Calculated properties

transition-state theory on r2SCAN+rVV10 (no better than guessing on published processes) predicts that the initial uptake of tetrakis(tert-butoxo)hafnium after the inhibitor butanethiol (100 Pa; a layer with a one-molecule gap in each cell wherever it stays) on bare Cu(111) versus amorphous Si3N4 with 4.3 NH2 and 4.3 NH per nm² (precursor at 10 Pa) (remark: this method missed its lab check on sticking probabilities; first steps on ideal surfaces, not a film's selectivity; one patch of a glass that a learned potential made; the slab has a lower form; this approach missed its lab check on selectivity; uptake on Cu(111) may be too high) has a log10 of the uptake rate on Cu(111) over that on Si3N4 (150 °C) of -29.4 and a log10 of the uptake rate on Cu(111) over that on Si3N4 (250 °C) of -24.3.